Computed values

r2SCAN with semicore states gives an O atom (bonded to 2 Ga and 1 Zn at 1.84 to 1.92 Å) in amorphous InGaZnO4 (defect-free, quenched sample 4) (remark: such values missed their lab check; a learned potential made the glass) a NQCC C_Q for ¹⁷O of 4.64 MHz.